formula & case & theory & remark & result \\
\hline
α-cristobalite SiO2(101) with 4.9 single silanols per nm² & C atom (in C4H10AlO; bonded to 3 H and C; one of 2 alike) of the adsorbed product of the step O-H* + AlMe2(OiPr) → O-AlMe(OiPr)* + CH4, coverage 0.61 per nm² & PBEsol ΔSCF on r2SCAN+rVV10 geometries & not checked against measurements; the product may have lower forms & core-level C 1s binding-energy shift (relative to C bonded to 3 H and C in gaseous AlMe2(OiPr)) -0.47 eV \\
bare (0001)-oriented ruthenium surface & C atom (in C6H18N3Si; bonded to 3 H and N; C-N 1.45 Å) of reacted SiH(NMe2)3 (split into C6H18N3Si (on Ru) and H (on Ru)), θ = 0.99 nm⁻² & PBEsol ΔSCF on r2SCAN+rVV10 geometries & not checked against measurements; other products may be lower; the hole is probably overscreened in this small cell & core-level C 1s binding-energy shift (relative to C bonded to 3 H and N in gaseous SiH(NMe2)3, after adding the adsorbate-free surface's work function) -0.59 eV \\